Simulation summary

compound, space group, method, calculated electronic band gap [eV]
orthorhombic Zr₈N₈HI₈, Pmm2, r2SCAN+rVV10, 0.00
Ba3Sn2P4, P21/c, r2SCAN+rVV10, 0.97